First-principles data

| Compound | Symmetry | System | Theory | Remark | Result |
|---|---|---|---|---|---|
| gaseous ZnHMe⁺ | - | doublet, cation of: hydrido(methyl)zinc | ωB97X-D3(BJ) | - | net Hirshfeld charge on the Zn atom 0.69 e; net Hirshfeld charge on the single-atom hydrogen ligand of the central zinc -0.01 e; net Hirshfeld charge on the Me ligand 0.32 e; Hirshfeld spin on Zn 0.15; unpaired spin population on the terminal H of the central Zn from Hirshfeld analysis 0.15; sum of Hirshfeld atomic spin populations over the methyl ligand 0.70 |
| rutile TiO$_{2}$ | - | interstitial H paired with interstitial H (H$_\text{i}$–H$_\text{i}$), charge 0, spin 1, about C1 symmetry, nucleus: Ti with 6 O at 1.98 to 2.04 Å, with the most spin | DD-PBE0 on HSE06 geometries | hardly checked against measurements for such a metal; the orbital term is left out, and may be large | axial component of the ⁴⁷Ti hyperfine tensor, (A∥ − a$_{iso}$)/2 5.45 MHz |
| surface reaction Rh(C$_{2}$H$_{5}$)Cl$_{2}$_ads → Rh(C$_{2}$H$_{4}$)Cl$_{2}$_ads + H_ads on single-crystal Rh(111) | - | - | RPBE//rev-vdW-DF2 | this method puts whole depositions too far uphill | energy of reaction with all species adsorbed separately -0.35 eV |
| HfRuSi | Ima2 | at the r2SCAN equilibrium geometry, lattice constants ordered c < a < b | LAK + Boltzmann transport with a constant relaxation time | the same calculation in r2SCAN missed its lab check on Hall coefficients for a constant mean free path; so anisotropic that a polycrystal's value can lie far from the mean | ordinary low-field Hall coefficient R$_{H}$ for B ∥ a at 295 K (negative for electrons) 4.92 ×10⁻¹⁰ m³/C; ordinary low-field Hall coefficient R$_{H}$ for B ∥ b at 295 K (negative for electrons) 5.48 ×10⁻¹⁰ m³/C; ordinary weak-field Hall coefficient at 295 K with the field along the c axis (negative for electron-like carriers) -3.76 ×10⁻¹⁰ m³/C; low-field ordinary Hall constant at 295 K, averaged over field directions (positive if hole-like) 2.21 ×10⁻¹⁰ m³/C |
| amorphous phase of Hf$_{2}$Si$_{2}$O$_{5}$N$_{2}$ | - | reaction Si-N + HF → Si-F + H-N of one molecule with one Si-N bond, at one 1.7 Å bond picked as typical, with the attacked Si bonded to 2 O and 2 N, and the leaving N to 3 Si at angles of 122° and 123° to the bond, before the molecule comes | r²SCAN+rVV10 | a learned potential made the glass | atoms-in-molecules (AIM) charge on the Si undergoing attack 3.18 e; atoms-in-molecules (AIM) net charge of the leaving nitrogen -2.33 e |
| the gas-phase dissociative ionization e⁻ + MnOBr → MnBr⁺ + O + 2 e⁻ | - | - | PBE0-D3(BJ)//ωB97X-D3(BJ) | not checked against measurements | E$_{th}$ (thermochemical, 0 K) 11.68 eV |
| the gas-phase reaction MoOCl4 + SiH(OSiH3)3 → MoH(O)Cl3 + SiCl(OSiH3)3 | - | second reactant: a molecular model of a hydride; surface modeled: silica | r²SCAN-D4//ωB97X-D3(BJ) | not checked against measurements | enthalpy change of the reaction at 298 K -40.1 kJ mol⁻¹ |
| reaction NbCp(CO)* → Nb(Cp)* + CO* on Si-terminated NbSi2(10-12) | - | - | harmonic transition-state theory on r²SCAN+rVV10//rev-vdW-DF2 | the same calculation in rev-vdW-DF2 missed its lab check on barriers; no saddle, as the path falls straight to the products | log10(k$_{rev}$/s⁻¹) at 300 °C, per site at unit coverages 7.5 |
| amorphous InGaZnO$_{4}$ generated with a cooling rate of 3 K/ps | - | Ga atom (neighbours O at 1.81, 1.82, 1.88 and 1.92 Å; nearest metal Zn at 3.05 Å; 2.86 Å from the defect) at interstitial H (charge +1; as a hydroxyl; nearest metals Zn at 2.5 Å, In at 2.6 Å, Ga at 2.9 Å, Zn at 2.9 Å and Zn at 3.1 Å) | HSE06 on r²SCAN geometries | such values missed their lab check; a learned potential made the glass; includes a lasting rearrangement of the glass; the sign means little, as η is near 1 | NQCC C_Q for Ga-71 11.1 MHz; quadrupolar asymmetry parameter η$_{Q}$ 0.90 |
| gas-phase dissociative electron attachment e⁻ + TeH(SMe) → Te(SMe) + H⁻ | - | - | CCSD(T)//ωB97X-D3(BJ) | not checked against measurements | E$_{th}$ (thermochemical, 0 K) 1.83 eV |
| clean NiSi(010) (Pnma setting, b the shortest axis) | - | surface Si atom (bonded to H, 4 Ni and Si; 0.2 Å above the adsorbate-free surface's top heavy atom) beside adsorbed atomic H, coverage = 0.89/nm2 | r²SCAN on r²SCAN+rVV10 geometries | the thin slab distorts; the surface is metastable, as it has a lower form | ground-state partial charge on Si from Bader analysis 0.86 e; Si Bader charge (core-hole state, incl. hole charge) -0.07 e |
| O-site N in amorphous In-Zn mixed oxide ([In]:[Zn] = 1:1) | - | former O site (originally 3 × Zn at 1.92/1.96/2.04 Å, 1 × In at 2.21 Å), E$_{F}$ at CB edge, vs. 1/2 N$_{2}$ and 1/2 O$_{2}$ | HSE06 hybrid DFT | a learned potential made the glass; not checked against measurements, and a related check on crystals missed; one site in one model; includes a lasting rearrangement of the glass | formation energy in charge state +1 4.52 eV |
| volume diffusion of F in BCC Mo | - | - | RPBE | the same calculation in r2SCAN missed its lab check | energy of substitutional F relative to the lowest-energy F configuration there 0.00 eV; ΔE(F_i) relative to the most stable F state there 0.51 eV |
| N dangling bond (backed by three Ga) with added H near the interface of Al2SiO5 on GaN(0001) | - | 1.2 Å from the Al$_{2}$SiO$_{5}$/N-face GaN(000-1) interface (interface 2), on the GaN side | r2SCAN meta-GGA | one site in one model; a lower structure may be missing; not checked against measurements | binding energy (positive if bound) relative to interstitial H 5.1 Å into the GaN (Fermi level at the VBM of GaN) 2.40 eV; binding energy (positive if bound) relative to interstitial H 5.1 Å into the GaN (Fermi level at mid-gap of GaN) 3.53 eV; binding energy (positive if bound) relative to interstitial H 5.1 Å into the GaN (Fermi level at the CBM of GaN) 3.15 eV |
| isolated neutral Ti–Ag atom pair | - | spin-polarized (unrestricted), lowest state found | scalar-relativistic Hartree-Fock | unlike r2SCAN's | N$_{α}$ − N$_{β}$ at R = 0.5 Å 3 |
| an isolated pair of neutral Pd and Hg atoms | - | lowest electronic state found, relative to the separate atoms | scalar-relativistic Hartree-Fock | not checked against measurements | pair potential V(r) at r = 1.5 Å 38.45 eV; pair potential V(r) at r = 1.6 Å 25.31 eV; pair potential V(r) at r = 1.8 Å 10.54 eV; pair potential V(r) at r = 2 Å 4.137 eV; pair potential V(r) at r = 2.2 Å 1.462 eV; pair potential V(r) at r = 2.4 Å 0.412 eV |
| InGaZnO$_{4}$ (R3m) doped with fluorine to 7.7×10²⁰ atoms/cm³ (1.56% of the oxygen sites) | - | crystal with Ga and Zn in separate layers, periodic array of neutral dopants, site beside 1 Ga and 3 Zn, at the undoped r2SCAN lattice, site symmetry 3m, no spin-orbit coupling | TASK on r²SCAN geometries | the same calculation in HSE06 missed its lab check; another form is close in energy, and other methods may prefer it | theoretical electron-induced band gap change in the pristine host (jellium model, equal carrier density) -0.023 eV; upward shift of the absorption onset energy (pristine host, same electron density, uniform neutralising background) 0.906 eV; m*$_{opt}$ (undoped host + jellium, same electron concentration) 0.399 m0; unscreened plasma frequency of the undoped host with the same number of electrons in a jellium background 1.63 eV |
| Ta | Im-3m | uniaxial tension along [111] superimposed on a constant hydrostatic tensile stress of 2 GPa, other stress components relaxed, stress and strain relative to the hydrostatic state | r2SCAN meta-GGA | the structure may change to another form before the highest stress; past the first instability in r2SCAN | deformation enthalpy at 20% elongation 252.1 meV per atom; deformation enthalpy at 22.5% elongation 307.1 meV per atom; deformation enthalpy at 25% elongation 366.1 meV per atom; deformation enthalpy at 27.5% elongation 428.9 meV per atom; deformation enthalpy at 30% elongation 494.8 meV per atom; deformation enthalpy at 32.5% elongation 562.7 meV per atom |
| MoSi2 | I4/mmm | dissolved Ag, rich limits set by the pure elements or spontaneous vacancies, ignoring other compounds | r2SCAN meta-GGA | this method missed its lab check; may not be converged with the cell's size; this route is in doubt | equilibrium E$_{a}$ for Mo-vacancy-assisted diffusion from the ground-state site, Mo-rich 12.29 eV; Mo-rich equilibrium activation enthalpy of diffusion via V_Si, with its most stable site as the zero of energy 2.80 eV; Si-rich equilibrium activation enthalpy of diffusion via V_Mo, with its most stable site as the zero of energy 8.76 eV; equilibrium E$_{a}$ for Si-vacancy-assisted diffusion from the ground-state site, Si-rich 3.50 eV |
| Si$_{0.5}$Ge$_{0.5}$(100)-(2×1) slab whose dimer atoms each carry one H | - | N atom (in F2N; bonded to 2 F, and to Ge of the surface) of reacted NF3 (split into F2N (on Ge) and F (on Si)), coverage = 0.82/nm2 | r²SCAN ΔSCF on r²SCAN+rVV10 geometries | not checked against measurements; one random arrangement of the alloy; other products may be lower | initial-state part of BE(N 1s) − BE(1s of N bonded to 3 F in NF$_{3}$ gas) -4.27 eV |
| Rh adatom on free-standing tetravacancy graphene (missing one C and its 3 nearest neighbours) | - | in its adsorbed configuration | r²SCAN+rVV10 | - | Rh Bader charge 0.52 e; shortest Rh-C distance 2.03 angstrom |
| gas-phase dissociative electron attachment e⁻ + GeH3(NEt2) → GeH2(NEt2)⁻ + H | - | - | PBE0-D3(BJ)//ωB97X-D3(BJ) | not checked against measurements | E$_{th}$ (thermochemical, 0 K) 1.76 eV |
| clean Ru(0001) surface | - | reaction Hf(NEtMe)4 → Hf(NEtMe)3* + NEtMe* (Hf(NEtMe)4 = tetrakis(ethylmethylamido)hafnium) at a full inhibitor layer of aniline (bound by aniline → C6H6N* + ½ H2; 1.9 per nm²), 1.57 nm² slab cell, gas phase at 10 Pa | transition-state theory on optB88-vdW//r²SCAN+rVV10 | not checked against measurements; the product can fall back, so it assumes a further step that takes 1 s; with estimated vibrations | common logarithm of the net per-site reaction rate in s⁻¹ at 150 °C, competition from other reactions ignored -11.8; common logarithm of the net per-site reaction rate in s⁻¹ at 250 °C, competition from other reactions ignored -10.9; common logarithm of the net per-site reaction rate in s⁻¹ at 350 °C, competition from other reactions ignored -11.3 |
| HfSiO4 | I41/amd | vacancy of Hf next to interstitial H, charge -1, C1 symmetry, local vibrational mode: the 2nd highest of 3 found about its light atoms, mainly a stretch of Si-O, in a phonon gap | r2SCAN meta-GGA | its lab check passed, but had no case like this; further local modes may be missing | isotopic shift in harmonic frequency when the defect's ¹⁶O is replaced by ¹⁸O -26.1 cm⁻¹; change in harmonic wavenumber when one silicon-28 atom 1.71 Å from the defect's oxygen is replaced by silicon-30 -6.6 cm⁻¹ |